* V4Nb3 [I4/mmm]: r2SCAN meta-GGA density 7.450 g/cm³, mean distance to the nearest neighbour 2.681 Å, lattice constant a 3.127 Å, lattice constant c 22.00 Å, mean distance from the V site to its 8 nearest neighbours 2.698 Å
* Nb2Al [I4/mmm]: HSE06 hybrid DFT (remark: without LO-TO splitting) highest zone-center phonon 305 cm-1